First-principles data

According to rev-vdW-DF2, the band of the symmetric Hf-Cl stretch of Cl bonded to Hf (one mode per cell) at the reacting site after the step O-H* + HfCl4 → O-HfCl3* + HCl on (0001) surface of α-quartz SiO₂ bearing 9.7 geminal silanols per nm² (1.4 nm² cell) (remark: not checked against measurements; the product may have lower forms; less sure, as it couples to atoms that were held) has an IR band intensity per simulation cell (electric field along the surface normal) of 7.3 km/mol.